Calculated properties

formula; space group; theory; result; expt.
triclinic GdIn13TeSe20; P1; r2SCAN+rVV10; "density 5.87 g cm⁻³; decomposition energy (negative if stable) 29 meV per atom; crystal binding energy relative to isolated atoms 3.46 eV atom⁻¹"; -
tetragonal Ti2RuIr2Si2; I-42d; r2SCAN; "density 10.27 g cm⁻³; crystal binding energy relative to isolated atoms 6.59 eV atom⁻¹"; -
triclinic Cu6GeSi2S9; P1; r2SCAN; "density 4.16 g cm⁻³; decomposition energy (negative if stable) 16 meV per atom; crystal binding energy relative to isolated atoms 4.00 eV atom⁻¹"; -
orthorhombic Tl3Ni6S8; Amm2; r2SCAN; "density 5.48 g cm⁻³; decomposition energy (negative if stable) 34 meV per atom; crystal binding energy relative to isolated atoms 3.83 eV atom⁻¹; total DOS at the Fermi energy 0.46 per eV per atom"; -
WRu7; P-6m2; r2SCAN; "density 13.43 g cm⁻³; decomposition energy (negative if stable) -5 meV per atom; crystal binding energy relative to isolated atoms 6.54 eV atom⁻¹; total DOS at the Fermi energy 0.76 per eV per atom"; -
Pa3AsN4; Cmcm; r2SCAN; "density 10.16 g cm⁻³; decomposition energy (negative if stable) -69 meV per atom; crystal binding energy relative to isolated atoms 7.05 eV atom⁻¹"; -
monoclinic Ni5Si4; P21/m; r2SCAN; "density 6.31 g cm⁻³; decomposition energy (negative if stable) 75 meV per atom; crystal binding energy relative to isolated atoms 5.08 eV atom⁻¹; total DOS at the Fermi energy 0.31 per eV per atom"; -
trigonal Na15MgRh8F48; P312; r2SCAN; "density 3.73 g cm⁻³; decomposition energy (negative if stable) 20 meV per atom; crystal binding energy relative to isolated atoms 3.85 eV atom⁻¹; total DOS at the Fermi energy 0.21 per eV per atom"; -
orthorhombic indium phosphate (InPO4); Pnma; r2SCAN; "density 4.67 g cm⁻³; decomposition energy (negative if stable) 6 meV per atom; crystal binding energy relative to isolated atoms 5.10 eV atom⁻¹"; InPO4 (Cmcm): density = 4.9 g/cm³
cubic AcB6; Pm-3m; r2SCAN; "density 6.53 g cm⁻³; decomposition energy (negative if stable) -264 meV per atom; crystal binding energy relative to isolated atoms 6.42 eV atom⁻¹; total DOS at the Fermi energy 0.10 per eV per atom"; -
CuMg2InTe4; I-42m; r2SCAN; "density 4.77 g cm⁻³; decomposition energy (negative if stable) 22 meV per atom; crystal binding energy relative to isolated atoms 3.04 eV atom⁻¹"; -
Be26GeS27; F-43m; r2SCAN; "density 2.42 g cm⁻³; decomposition energy (negative if stable) 51 meV per atom; crystal binding energy relative to isolated atoms 4.51 eV atom⁻¹"; -
In9Sn7OTe15; R3m; r2SCAN+rVV10; "density 6.54 g cm⁻³; decomposition energy (negative if stable) 97 meV per atom; crystal binding energy relative to isolated atoms 3.11 eV atom⁻¹; total DOS at the Fermi energy 0.41 per eV per atom"; -
MnCo5Pt4; P21/m; r2SCAN; "density 14.29 g cm⁻³; decomposition energy (negative if stable) 70 meV per atom; crystal binding energy relative to isolated atoms 5.16 eV atom⁻¹; total DOS at the Fermi energy 0.51 per eV per atom"; -
monoclinic Na3Zn4InF12; Pm; r2SCAN+rVV10; "density 4.64 g cm⁻³; decomposition energy (negative if stable) 36 meV per atom; crystal binding energy relative to isolated atoms 3.82 eV atom⁻¹"; -
triclinic Zr16O7N17; P1; r2SCAN; "density 5.75 g cm⁻³; decomposition energy (negative if stable) 39 meV per atom; crystal binding energy relative to isolated atoms 7.08 eV atom⁻¹; total DOS at the Fermi energy 0.25 per eV per atom"; -